Calculated properties

Task: estimate the WC result for a two-dimensional (2D) nanosheet of InGeS$_3$.
Answer: electron affinity χ 4.56 eV

Task: estimate the SCAN+rVV10 result for a two-dimensional (2D) nanosheet of HgGaTeI (remark: doubtful).
Answer: electron affinity χ 3.95 eV